Computed values

According to DFT (r2SCAN), AsLiSSe (Cm, No. 8) has a calculated max. energy gap near E_F of 0.747 eV and a calculated energy gap between occupied and unoccupied states of 0.747 eV.
When undoped BaZnOS (orthorhombic) is measured, the band gap is 3.9 eV. According to DFT-PBEsol, N substituting for O in BaZnOS (P3m1) (1 in 9) has a calculated max. energy gap near E_F of 1.282 eV and a calculated energy gap between occupied and unoccupied states of 0.000 eV.
In the lab, undoped Cu2S4SiZn (orthorhombic wurtz-stannite, Pmn21) shows an optical gap of 3.25 eV (optical band edge). At the DD-PBE0 level, In on the Zn site in Cu2S4SiZn (Pmn21, No. 31) (on 1 of 4 sublattice sites) shows a calculated max. energy gap near E_F of 0.811 eV, a calculated energy gap between occupied and unoccupied states of 0.672 eV, a net spin magnetisation per cell of 1 Bohr magnetons and a maximum local spin moment of 0.251 Bohr magnetons.
At the hybrid DFT (HSE06) level, a neutral H interstitial in Ge2SSnTe2 (Pm, No. 6) (supercell size: 24 atoms) shows a calculated max. energy gap near E_F of 0.984 eV and a calculated energy gap between occupied and unoccupied states of 0.000 eV.
According to DFT-PBEsol, the indium aluminum nitride In3Al4N7 (Imm2, No. 44) has a calculated max. energy gap near E_F of 0.829 eV and a calculated energy gap between occupied and unoccupied states of 0.829 eV.
According to HISS, In3Al3N4P2 (P1) has a calculated max. energy gap near E_F of 0.711 eV and a calculated energy gap between occupied and unoccupied states of 0.711 eV.
At the r2SCAN+D3(BJ)-ATM level, a neutral N vacancy (site 3 of 7) in scandium aluminum nitride Sc4Al3N7 (Cm, No. 8) (supercell size: 42 atoms) shows a calculated max. energy gap near E_F of 0.620 eV and a calculated energy gap between occupied and unoccupied states of 0.000 eV.
As measured, undoped Cu2Se4SnZn (kesterite) has a band gap of 1.0 eV (direct). According to rev-vdW-DF2, As on the Sn site in stannite Cu2Se4SnZn (on 1 of 5 sublattice sites) has a calculated max. energy gap near E_F of 0.283 eV and a calculated energy gap between occupied and unoccupied states of 0.000 eV.